Computed values

1. RbKCl2 (P4/mmm), +1.5% uniaxial strain along [100]: PBE+D3(BJ) static permittivity 5.4
2. ordered Ga0.5Sc0.5N (No. 156), on the lattice of GaAlN2: DFT (PBEsol) static permittivity 10.8